Computed values

When the ligand transfer F* + Hhfac → hfac* + HF, which hands hfac to a top Y atom (originally bonded to 8 F) on YF3(010) (1.66 nm² cell) is calculated with r2SCAN+rVV10, the O-Y separation at the saddle point (bond formed in the reaction) is 2.30 angstrom, the H-F separation at the saddle point (bond formed in the reaction) is 0.97 angstrom, the H-O separation at the saddle point (bond broken in the reaction) is 1.92 angstrom, the r‡(F-Y), shorter of two cleaved bonds is 2.31 angstrom, the F–Y distance at the saddle point, longer of two bonds broken by the reaction is 3.35 angstrom and the lower bound on the imaginary frequency of the transition state is 596 cm^-1.